Simulation summary

crystal & case & functional & remark & Bader charge of Hf (ground state) [e] & Bader charge of Hf (with the core hole, counting its charge) [e] \\
\hline
HfO$_{2}$ (amorphous, 6.7 surface F per nm²) & surface Hf atom (bonded to 3 O, 3 F and H, and to C and Zn of the adsorbate; 2.6 Å below the adsorbate-free surface's top heavy atom) beside intact adsorbed ZnEt2, surface coverage 0.84 nm⁻² & r²SCAN on r²SCAN+rVV10 geometries & one small patch, and a learned potential made the glass; the surface is metastable, as it has a lower form; a bond of the surface opens & 2.64 & 2.75 \\